Within r²SCAN, Sc4MgPt5 (P4/mmm, No. 123) is found to have a hyperbolic bandwidth of 0.00 eV and a mean imaginary part of the interband dielectric function from 800 to 2500 nm of 20.

ZrNbW14 (Cmmm, No. 65) was studied in r²SCAN, where its hyperbolic bandwidth equals 0.00 eV and its mean imaginary part of the interband dielectric function from 800 to 2500 nm equals 34.

Y3Ni2Cu (P4/mmm, No. 123) was studied in r²SCAN, where its hyperbolic bandwidth equals 0.00 eV and its mean imaginary part of the interband dielectric function from 800 to 2500 nm equals 20.

Within r²SCAN, Nb3Au2 (I4/mmm, No. 139) is found to have a hyperbolic bandwidth of 0.00 eV and a mean imaginary part of the interband dielectric function from 800 to 2500 nm of 44.

IrCuIn4 (I4/mcm) was studied in r²SCAN, where its hyperbolic bandwidth equals 0.00 eV and its mean imaginary part of the interband dielectric function from 800 to 2500 nm equals 42.

Within r²SCAN, Y4Ru3In (P4/mmm, No. 123) is found to have a hyperbolic bandwidth of 0.00 eV and a mean imaginary part of the interband dielectric function from 800 to 2500 nm of 31.

Within r2SCAN+rVV10, Y4Sb2PSe (P2/m, No. 10) is found to have a hyperbolic bandwidth of 0.00 eV and a mean imaginary part of the interband dielectric function from 800 to 2500 nm of 2.8.

Within r²SCAN, Ta4CoNi (P4/mcc, No. 124) is found to have a hyperbolic bandwidth of 0.00 eV and a mean imaginary part of the interband dielectric function from 800 to 2500 nm of 50.

CaPd2In2 (P21/m) was studied in r²SCAN, where its hyperbolic bandwidth equals 0.00 eV and its mean imaginary part of the interband dielectric function from 800 to 2500 nm equals 28.

Within r²SCAN, TiNb6Rh (Cmmm, No. 65) is found to have a hyperbolic bandwidth of 0.00 eV and a mean imaginary part of the interband dielectric function from 800 to 2500 nm of 68.

BaYCu10 (Pmmm, No. 47) was studied in r²SCAN, where its hyperbolic bandwidth equals 0.00 eV and its mean imaginary part of the interband dielectric function from 800 to 2500 nm equals 39.

Within r²SCAN, Ca2AuGe (P21/m, No. 11) is found to have a hyperbolic bandwidth of 0.28 eV and a mean imaginary part of the interband dielectric function from 800 to 2500 nm of 17.

Within r²SCAN, Nb3V3Rh2 (Pmm2, No. 25) is found to have a hyperbolic bandwidth of 0.00 eV and a mean imaginary part of the interband dielectric function from 800 to 2500 nm of 71.

Within r²SCAN, BaAg2GaGe (P4/nmm) is found to have a hyperbolic bandwidth of 0.00 eV and a mean imaginary part of the interband dielectric function from 800 to 2500 nm of 34.

Mg6Ga5 (C2/m) was studied in r²SCAN, where its hyperbolic bandwidth equals 0.00 eV and its mean imaginary part of the interband dielectric function from 800 to 2500 nm equals 72.

Within r²SCAN, Ti6BAs2 (P-62m, No. 189) is found to have a hyperbolic bandwidth of 0.00 eV and a mean imaginary part of the interband dielectric function from 800 to 2500 nm of 39.

Within r²SCAN, Ca3Ag2Zn (Cmmm, No. 65) is found to have a hyperbolic bandwidth of 0.00 eV and a mean imaginary part of the interband dielectric function from 800 to 2500 nm of 6.6.

Within r²SCAN, SrIrN (P42/mmc, No. 131) is found to have a hyperbolic bandwidth of 0.61 eV and a mean imaginary part of the interband dielectric function from 800 to 2500 nm of 12.

Within r²SCAN, K3LuB24 (Amm2, No. 38) is found to have a hyperbolic bandwidth of 0.18 eV and a mean imaginary part of the interband dielectric function from 800 to 2500 nm of 11.

Within r²SCAN, Ba5AgIn4 (P4/mmm, No. 123) is found to have a hyperbolic bandwidth of 0.00 eV and a mean imaginary part of the interband dielectric function from 800 to 2500 nm of 27.

Within r²SCAN, Cr2Ni9Ge (P4/mmm, No. 123) is found to have a hyperbolic bandwidth of 0.00 eV and a mean imaginary part of the interband dielectric function from 800 to 2500 nm of 54.

Within r²SCAN, Y2FeCo3 (P63/mmc, No. 194) is found to have a hyperbolic bandwidth of 0.00 eV and a mean imaginary part of the interband dielectric function from 800 to 2500 nm of 42.

Within r2SCAN+rVV10, BaRhBiSb (P4/nmm, No. 129) is found to have a hyperbolic bandwidth of 0.46 eV and a mean imaginary part of the interband dielectric function from 800 to 2500 nm of 14.

Within r²SCAN, Sr2PtGa3 (P63/mmc) is found to have a hyperbolic bandwidth of 0.00 eV and a mean imaginary part of the interband dielectric function from 800 to 2500 nm of 34.

MgIrZn4 (P6/mmm, No. 191) was studied in r²SCAN, where its hyperbolic bandwidth equals 0.00 eV and its mean imaginary part of the interband dielectric function from 800 to 2500 nm equals 31.

Within r²SCAN, Ca2Zn (I4/mmm) is found to have a hyperbolic bandwidth of 0.00 eV and a mean imaginary part of the interband dielectric function from 800 to 2500 nm of 23.

Within r²SCAN, Zr2MoNi (P4/mmm, No. 123) is found to have a hyperbolic bandwidth of 0.00 eV and a mean imaginary part of the interband dielectric function from 800 to 2500 nm of 50.

Ca2YCu2Al7 (R-3m, No. 166) was studied in r²SCAN, where its hyperbolic bandwidth equals 0.00 eV and its mean imaginary part of the interband dielectric function from 800 to 2500 nm equals 40.

Within r²SCAN, Fr2TaPo3O12 (R-3m, No. 166) is found to have a hyperbolic bandwidth of 0.00 eV and a mean imaginary part of the interband dielectric function from 800 to 2500 nm of 2.5.

Within r²SCAN, HfZr2Zn6 (P6/mmm) is found to have a hyperbolic bandwidth of 0.00 eV and a mean imaginary part of the interband dielectric function from 800 to 2500 nm of 19.

Hf3CoCu2Al3 (P-62m) was studied in r²SCAN, where its hyperbolic bandwidth equals 0.00 eV and its mean imaginary part of the interband dielectric function from 800 to 2500 nm equals 34.

Within r²SCAN, V5W7 (C2/m, No. 12) is found to have a hyperbolic bandwidth of 0.00 eV and a mean imaginary part of the interband dielectric function from 800 to 2500 nm of 35.